{"formula": "amorphous ternary oxide containing gallium and zinc in a mole ratio of 1 to 1", "case": "O atom (neighbours Ga at 1.78 Å (which has 3 O), Ga at 1.82 Å (4 O); 2.78 Å from the defect) at an O vacancy holding two H (charge +1; as H2; the missing O was bonded to 2 Ga and 2 Zn; nearest metals Ga at 1.9 Å, Zn at 2.4 Å, Zn at 3.0 Å, Zn at 3.0 Å and Ga at 3.1 Å)", "xc": "HSE06 on r2SCAN geometries", "remark": "not checked against measurements; a learned potential made the glass; this form is never the stable one in HSE06", "A_iso(¹⁷O) [MHz]": -49.1, "principal ¹⁷O hyperfine coupling constant of smallest magnitude [MHz]": -39.2, "¹⁷O hyperfine coupling Ayy (intermediate-magnitude principal value) [MHz]": -39.4, "largest-magnitude ¹⁷O A-tensor principal component [MHz]": -68.7}
{"formula": "reactant complex of the gas-phase reaction HfCpCl3 + Si(OH)(OSiH3)3 → Hf(OSi(OSiH3)3)CpCl2 + HCl", "case": "singlet; second reactant: a molecular model of a lone silanol; surface modeled: silica", "xc": "ωB97X-D3(BJ)", "molar entropy at 298 K and 1 bar referenced to the isolated reactants [J/(mol K)]": -232.9, "net Hirshfeld charge on the first reactant moiety [e]": -0.06}
{"formula": "Cr3Si", "sg": "Pm-3n, cubic", "case": "random distribution of silicon vacancies, 6.2 per 100 lattice sites, or 25% of the Si sites", "xc": "DFT-PBEsol", "g(EF), electronic density of states per atom at the Fermi level [states/(eV atom)]": 0.65}
{"formula": "glassy InGaZnO4", "case": "O atom (bonded to 2 Ga and 1 Zn; 3.86 Å from the defect) at interstitial H (charge -1; as a hydroxyl; nearest metals Zn at 2.2 Å, Ga at 2.2 Å, Ga at 2.6 Å, Zn at 2.8 Å and In at 3.1 Å)", "xc": "LAK on r2SCAN geometries", "remark": "such values missed their lab check; a learned potential made the glass; metals trap two of the electrons, and in HSE06 such forms are almost never as stable as charge +1; includes a lasting rearrangement of the glass", "C_Q(¹⁷O) [MHz]": 4.38}
{"formula": "aminated m-HfO2(001) with 3.8 bridging NH2/nm² and 3.8 bridging OH/nm²", "case": "Si atom (in C3H9Si; bonded to 3 C, and to N of the surface) of the adsorbed product of the step N-H* + SiMe3(NMe2) → N-SiMe3* + HNMe2, coverage 0.95 per nm²", "xc": "HSE06 ΔSCF on r2SCAN+rVV10 geometries", "remark": "its lab check passed, but had no case like this; the surface is metastable, as it has a lower form; the product may have lower forms", "Si 2p3/2 BE (vs. E_vac of the adsorbate-free surface, one-point calibration to experiment) [eV]": 104.75}
{"formula": "Zr3Al", "sg": "Pm-3m, cubic", "case": "aluminum-on-zirconium antisite", "xc": "r2SCAN + dilute-defect thermodynamics", "remark": "not checked against measurements", "E_f^eff (300 °C, stoichiometric) [eV]": 0.86, "apparent activation energy of defect formation at 300 °C for a 0.2 at.% Al excess [eV]": 0.00, "apparent activation energy of defect formation at 300 °C for a 0.2 at.% Zr excess [eV]": 1.72}
{"formula": "gas-phase dissociation n-C3F7I⁻ → CF3CF2CFI + F⁻", "case": "parent molecule: heptafluoro-1-iodopropane", "xc": "ωB97M-V//ωB97X-D3(BJ)", "remark": "not checked against measurements", "dissociation energy at 0 K [eV]": 2.96}
{"formula": "In_i in a-SiOCN:H (11% H)", "case": "charge 0, mean over cells' lowest sites", "xc": "HSE06 on r2SCAN geometries", "remark": "not checked against measurements; the glass is a bond-switching model", "solution energy relative to a free In atom [eV]": -0.58}
{"formula": "dissociative electron attachment to gas-phase SnOBr2 yielding Br⁻ and SnOBr", "xc": "ωB97M-V//ωB97X-D3(BJ)", "remark": "not checked against measurements", "thermochemical threshold at 0 K [eV]": -1.06}
{"formula": "Ni/Si-terminated NiSi(111): SiCl3OC(CH3)(CHC(CH3)(O))* -> acac* + SiCl3*", "case": "acac: acetylacetonate", "xc": "rev-vdW-DF2", "remark": "not checked against measurements; a lower, chelated state may have been missed", "ΔE of reaction with adsorbates at infinite separation [eV]": -0.86}
{"formula": "Zr2CuGe4", "sg": "Cmcm, orthorhombic", "case": "r2SCAN structure, axes c < a < b", "xc": "LAK + Boltzmann transport with a constant relaxation time", "remark": "the same calculation in r2SCAN missed its lab check on Hall coefficients for a constant mean free path; so anisotropic that a polycrystal's value can lie far from the mean", "295 K ordinary Hall coeff. (low field, B along a, − for electrons, + for holes) [×10⁻¹⁰ m³/C]": 10.4, "ordinary Hall coefficient R0 at 295 K in a weak field parallel to b (negative for electron-like carriers) [×10⁻¹⁰ m³/C]": 0.083, "ordinary Hall coefficient R0 in the low-field limit (T = 295 K, H ∥ c, negative for electrons) [×10⁻¹⁰ m³/C]": 11.0, "ordinary ⟨RH⟩ (295 K, B → 0, orientation average) [×10⁻¹⁰ m³/C]": 7.15}
{"formula": "single N-for-O substitution in an amorphous oxide with cation composition In:Ga:Zn = 1:1:2", "case": "at an O site originally bonded to Zn at 1.92 Å, Zn at 1.95 Å, In at 2.11 Å, Fermi level at the conduction band minimum, against ½N2 and ½O2", "xc": "DD-PBE0", "remark": "a learned potential made the glass; not checked against measurements, and a related check on crystals missed; one site in one model", "E_form, charge state -1 [eV]": 3.55}
{"formula": "Cu", "sg": "Fm-3m, cubic", "case": "substitutional-interstitial Mo-B pair (Mo on the Cu site), 108-site supercell, 2.01 Å apart, sharing 4 host neighbours, B beside 5 Cu", "xc": "RPBE on rescaled r2SCAN geometries", "remark": "not checked against measurements; the lone B has another site of nearly the same energy", "binding energy (positive for attraction) [eV]": 0.737}
{"formula": "decomposition of chemisorbed or physisorbed AlH3 to surface-bound AlH2 and H on Al/Ni-terminated NiAl(110)", "xc": "r2SCAN+rVV10//rev-vdW-DF2", "remark": "the same calculation in rev-vdW-DF2 missed its lab check; the top lies below the separated reactants or products", "transition-state energy relative to the adsorbed reactant [eV]": -0.03, "TS energy vs. gas-phase reactant [eV]": -2.55}
{"formula": "polar orthorhombic (Pca21) ZrO2 with Ce on 6.25% of the cation sites", "case": "(111) film at 0% biaxial strain, one quasi-random Zr30Ce2O64 cell, uniform polarization reversal with oxygen crossing the cation planes, through Pbcm", "xc": "DFT-PBEsol", "remark": "not checked against measurements", "transition-state energy for polarization switching, relative to the initial polar state [meV per formula unit]": 137.6, "energy difference between the reversed and initial states at fixed dopant positions [meV per formula unit]": -0.1, "Ps = ΔP/2 along the c axis [μC/cm2]": 68.2}
{"formula": "diamond-cubic Ge", "sg": "Fd-3m, cubic", "case": "substitutional yttrium dopant, charge +1, Y relaxed off the site", "xc": "DFT (r2SCAN)", "off-centre shift of yttrium relative to the lattice site [Å]": 0.83}
{"formula": "SO2 on H-covered Ru(0001) (θ_H = 1 ML, fcc hollows)", "case": "coverage 0.99 per nm², intact", "xc": "vdW-DF2", "remark": "a bond of the surface opens", "shortest interfacial S-Ru bond, adsorbate S to substrate Ru [Å]": 2.41}
{"formula": "a free-standing (011) film of 8 cation layers cut from polar orthorhombic (Pca21) ZrO2", "case": "polar axis c, with 1 HCl taken up on each face per 38 Å² cell", "xc": "r2SCAN+rVV10", "remark": "not checked against measurements", "energy of the parent bulk crystal relative to the bulk monoclinic (P21/c) phase [meV per cation]": 34.8}
{"formula": "gaseous Zr(OMe)4(CO)", "case": "name: carbonyltetramethoxozirconium", "xc": "ωB97M-V without VV10//ωB97X-D3(BJ)", "magnitude of the dipole moment [D]": 0.86}
{"formula": "Ge-Si bond breaking by HF(aq) in SiGe modeled as a Ge(GeH3)2(OH)-SiH3 cluster", "case": "3 further explicit waters, etchant at 1 mol/L, direct path with no adduct", "xc": "ωB97M-V/SMD//B3LYP-D4", "remark": "this method missed its lab check", "ΔEel(separated reactants → reactant complex) [kJ mol⁻¹]": -38.7, "electronic energy of the transition state relative to the separated reactants (Ge-F forms, Ge-Si breaks and 2 H transfers) [kJ/mol]": 110.3, "ΔEel(separated reactants → product complex) [kJ mol⁻¹]": -61.9}
{"formula": "Y3AlC3", "sg": "Pmma, orthorhombic", "case": "r2SCAN structure, axes b < a < c", "xc": "r2SCAN + Boltzmann transport with a constant mean free path", "remark": "this method missed its lab check; without dispersion, so weakly bound layers or chains may lie too far apart; the mean Hall coefficient's sign depends on the scattering that is assumed; the bands' parts of the mean Hall coefficient nearly cancel, so unequal scattering could change even its sign; so anisotropic that a polycrystal's value can lie far from the mean", "295 K ordinary Hall coeff. (low field, B along a, − for electrons, + for holes) [×10⁻¹⁰ m³/C]": 4.83, "ordinary Hall coefficient R0 at 295 K in a weak field parallel to b (negative for electron-like carriers) [×10⁻¹⁰ m³/C]": -0.551, "ordinary Hall coefficient R0 in the low-field limit (T = 295 K, H ∥ c, negative for electrons) [×10⁻¹⁰ m³/C]": 0.200, "ordinary ⟨RH⟩ (295 K, B → 0, orientation average) [×10⁻¹⁰ m³/C]": 1.49}
{"formula": "O at an interstitial site in amorphous In-Ga-Zn oxide (In:Ga:Zn = 5:1:3 at. ratio)", "case": "at a site where it rests at charge 0 as a peroxide ion, with O bonded to Ga at 1.92 Å, In at 2.46 Å, In at 2.61 Å, and O bonded to Zn at 2.11 Å, In at 2.15 Å", "xc": "HSE06 (relaxed in HSE06)", "remark": "a learned potential made the glass; not checked against measurements, and a related check on crystals missed; one site in one model", "(0/-1) acceptor level below the conduction band [eV]": 0.59, "(-1/-2) double acceptor level below the conduction band [eV]": 0.99, "(0/-2) transition level above the valence band [eV]": 1.32, "(0/-1) acceptor level above the valence band [eV]": 1.52, "(-1/-2) double acceptor level above the valence band [eV]": 1.13}
{"formula": "gas-phase reaction Bi(OMe)3 + NH3 → Bi(NH2)(OMe)2 + MeOH", "xc": "PBE0-D3(BJ)", "modulus of the imaginary harmonic frequency of the transition structure [cm⁻¹]": 880, "dTS(N-H), breaking bond [Å]": 1.205, "dTS(Bi-O), breaking bond [Å]": 2.385, "d(O-H) of the forming bond in the transition state [Å]": 1.285, "d(Bi-N) of the forming bond in the transition state [Å]": 2.267}
{"formula": "Si0.5Ge0.5(100)-(2×1), with one H on each dimer atom", "case": "etch step (*Ge)2(*GeH)SiH + HCl(g) → (*Ge)2SiHCl + *GeH2 (HCl breaking the Si-Ge dimer bond), at a site where one Si atom starts bonded to H at 1.49, Ge at 2.38, Ge at 2.39, Ge at 2.44 Å, 1.22 nm² cell", "xc": "r2SCAN+rVV10", "remark": "one random arrangement of the alloy", "Si-Cl separation at the saddle point (bond formed in the reaction) [Å]": 3.11, "Ge-H separation at the saddle point (bond formed in the reaction) [Å]": 1.80, "r(Cl-H) at the TS, bond broken [Å]": 1.93, "r(Si-Ge) at the TS, bond broken [Å]": 2.99, "lower bound on the imaginary frequency of the transition state [cm⁻¹]": 619}
{"formula": "gaseous SiH(CF3)", "case": "name: hydrido(trifluoromethyl)silicon", "xc": "ωB97X-D3(BJ)", "Si partial atomic charge (Hirshfeld) [e]": 0.29, "H partial atomic charge (Hirshfeld) [e]": -0.08, "q_Hirshfeld(CF3) [e]": -0.20}
{"formula": "the gas-phase reaction B(NEt2)3 + H2O → B(NEt2)2(OH) + HNEt2", "xc": "ωB97M(2)//PBE0-D3(BJ)", "remark": "not checked against measurements; the barrier from the reactants' complex may be much higher", "ΔH^‡ at 298 K for one step, referenced to isolated reactants [kJ mol⁻¹]": 104.6}
{"formula": "the gas-phase dissociative electron attachment e⁻ + SnMe3F → SnMe2F⁻ + CH3", "xc": "ωB97M-V//ωB97X-D3(BJ)", "remark": "not checked against measurements", "thermochemical threshold at 0 K [eV]": 0.86}
{"formula": "gas-phase oxygen atom transfer reaction Pt(CH3)2 + N2O → PtO(CH3)2 + N2", "xc": "transition-state theory with Eckart tunneling on CCSD(T)//ωB97X-D3(BJ)", "remark": "the same calculation in ωB97M-V missed its lab check on rates; its basis overbinds saddles with such heavy atoms, so the barrier is probably too low", "log₁₀[k∞(100 °C)/(cm³ molec⁻¹ s⁻¹)]": -25.2, "log₁₀[k∞(200 °C)/(cm³ molec⁻¹ s⁻¹)]": -22.5, "log₁₀[k∞(300 °C)/(cm³ molec⁻¹ s⁻¹)]": -20.8, "log₁₀[k∞(400 °C)/(cm³ molec⁻¹ s⁻¹)]": -19.5}
{"formula": "the gas-phase dissociative ionization e⁻ + LuI → Lu⁺ + I + 2 e⁻", "xc": "r2SCAN-D4//ωB97X-D3(BJ)", "remark": "not checked against measurements; includes a large, rough spin-orbit shift", "thermochemical threshold at 0 K [eV]": 9.72}
{"formula": "bare Ru(0001) surface relative to amorphous SiO2 with 4.1 OH nm⁻²", "case": "initial uptake of bis(cyclopentadienyl)ruthenium after the inhibitor bis(dimethylamino)dimethylsilane (100 Pa; a full layer wherever it stays), precursor at 10 Pa", "xc": "transition-state theory on rev-vdW-DF2//r2SCAN+rVV10 (no better than guessing on published processes)", "remark": "this method missed its lab check on sticking probabilities; first steps on ideal surfaces, not a film's selectivity; one patch of a glass that a learned potential made; the slab has a lower form; this approach missed its lab check on selectivity; uptake on Ru(0001) may be too high; uptake on SiO2 may be too high", "log10 of the Ru(0001)/SiO2 uptake rate ratio at 150 °C": 14.1, "log10 of the Ru(0001)/SiO2 uptake rate ratio at 250 °C": 11.2}
{"formula": "W(100) with one top-layer W atom replaced by Ni", "xc": "rev-vdW-DF2", "remark": "this method missed its lab check on pure metals", "substitutional defect formation energy E_f (μ_Ni from ferromagnetic bulk Ni, μ_W from bulk W) [eV]": -0.80, "segregation energy relative to the equivalent site 4.6 Å below the surface (negative if this site is favored) [eV]": -1.96}
{"formula": "CH3C(CH2)CH2 on the mixed nitrogen/titanium-terminated TiN (100) surface", "xc": "RPBE//rev-vdW-DF2", "remark": "the same calculation in rev-vdW-DF2 missed its lab check", "formation energy referenced to gas-phase CH4 and H2 [eV]": 4.24}